[PBE+D3(BJ)] lutetium monobismuthide, (001) slab, roughly 12 Å in thickness, outermost Bi sites occupied by Sb: vacuum work function = 3.99 eV
[GGA-PBE] In2PSb [R3m], (11-20) surface, 6.7 Å film: ionization potential = 4.87 eV